[PBEsol] θ-Al2Cu (space group I4/mcm), substitutional palladium impurity at the copper site (PdCu), 1 of 8 replaced: substitutional energy = -1.19 eV
[PBEsol] Cd7HgSe6Te2 (space group Amm2), I substituting for Se (site 4 of 4), 1 in 12: substitutional energy = 0.58 eV
[r²SCAN] SrGaAl2As (space group P3m1), Cd substituting for Ga, 1 in 6 (remark: doubtful: two programs disagree under PBEsol): substitutional energy = 1.29 eV
[PBEsol] cubic germanium nitride (space group I-43d), substitutional oxygen impurity at the nitrogen site (ON), 1 of 16 replaced (remark: doubtful): substitutional energy = -0.49 eV
[LDA] trigonal WVS3Se (space group P3m1), substitutional bismuth impurity at the vanadium site (Bi_V), 1 of 4 replaced (remark: doubtful: it includes the strain energy of another functional's geometry): substitutional energy = 5.26 eV
[MACE-MPA-0 (machine-learned potential)] tetragonal BaIr2P2 (barium iridium phosphide) (space group I4/mmm), substitutional calcium impurity at the barium site (CaBa), 1 of 5 replaced: substitutional energy = 0.69 eV
[PET-MAD-S 1.6 (machine-learned potential)] pyrite-type osmium diselenide, substitutional bromine impurity at the selenium site (BrSe), 1 of 16 replaced: substitutional energy = 1.15 eV
[r²SCAN] gallium nitride, substitutional tantalum impurity at the gallium site (TaGa), doped at 1 in 18, biaxially strained by +0.75% in the (0001) plane (remark: doubtful: it includes the strain energy of another functional's geometry): substitutional energy = 2.36 eV
[optB86b-vdW] monoclinic Mg2Zn4S3Te3 (space group Cm), substitutional gold impurity at the zinc site (AuZn) (next to 1 S and 3 Te), 1 of 12 replaced (remark: doubtful: it includes the strain energy of another functional's geometry): substitutional energy = 1.57 eV
[SCAN] rhombohedral Au5Sb (gold antimonide) (space group R32), substitutional silicon impurity at the antimony site (SiSb), 1 of 4 replaced (remark: doubtful: it includes the strain energy of another functional's geometry): substitutional energy = -0.34 eV
[PBEsol] cubic Nb6BiSb (niobium bismuth antimonide) (space group Pm-3), substitutional cadmium impurity at the antimony site (CdSb), 1 of 4 replaced: substitutional energy = 2.40 eV
[PBEsol] HfMoN2 (space group P-6m2), Mn substituting for Mo, 1 in 9: substitutional energy = -0.17 eV
[PBE] monoclinic PdNiGeSi (space group Pm), substitutional bismuth impurity at the germanium site (BiGe) (next to 2 Ge, 2 Ni and 4 Pd), 1 of 8 replaced (remark: doubtful: it includes the strain energy of another functional's geometry): substitutional energy = 1.46 eV
[PET-MAD-S 1.6 (machine-learned potential)] hexagonal Sc-Hf compound ScHf5 (space group P-62m), substitutional zirconium impurity at the scandium site (ZrSc), 1 of 6 replaced: substitutional energy = 0.04 eV
[PET-OMat-S (machine-learned potential)] MoPI (space group P63mc), Se substituting for I, 1 in 8 (remark: doubtful: it includes the strain energy of another functional's geometry): substitutional energy = -1.31 eV
[PBE+D3(BJ)] trigonal WMo3S6Se2 (space group P3m1), substitutional arsenic impurity at the selenium site (AsSe) (next to 3 W), 1 of 6 replaced: substitutional energy = 1.57 eV